Calculated properties

gas-phase dissociative attachment of an electron to [NbF5]2 (ionic fragment: NbF5⁻, neutral fragment: NbF5) by B2GP-PLYP-D3(BJ)//ωB97X-D3(BJ) (remark: not checked against measurements) -> thermodynamic threshold energy at 0 K -0.77 eV